compound; symmetry; method; remark; formation energy per atom [eV atom⁻¹]
rhombohedral CaBi2HfO6; R3; WC; -; -2.46
tetragonal TaTiSi; I4/mmm; r2SCAN meta-GGA; -; -0.61
SnIrF6; R-3; HSE06 hybrid DFT; doubtful: it relaxed to a cell whose proportions differ from the given one's by over 8%; -1.83
rhombohedral ordered Mg0.2Cd0.8S0.4Se0.6; R3m; r2SCAN meta-GGA; -; -0.93
tetragonal MgPt2Si; I4/mmm; TPSS; -; -0.57
tetragonal SrCrGe; P4/nmm; GGA-PBEsol; not the ground state; -0.14
cubic NbRuFe4; F-43m; AM05; doubtful: it includes the strain energy of another functional's geometry; -0.02
rhombohedral ordered Cd0.75Mg0.25Se; R3m; PET-OMat-S (machine-learned potential); -; -0.78
ScZn3GaO6; R3m; GGA-PBEsol; -; -2.06
Y2CuZnSb2O2; P-4m2; r2SCAN+rVV10; -; -1.89
InGa4P2Sb3; R3m; LAK; doubtful: it includes the strain energy of another functional's geometry; -0.32
trigonal CsPbInCl6; P312; r2SCAN meta-GGA; -; -1.61
monoclinic ordered PbSe1.5S0.5; Pm; HSE06 hybrid DFT; -; -0.32
tetragonal CaLiAs; I4/mmm; OFR2; -; -0.96
orthorhombic FrNiH; Cmcm; GGA-PBEsol; -; 0.11
triclinic MgGa2S3Se; P1; HSE06 hybrid DFT; -; -1.01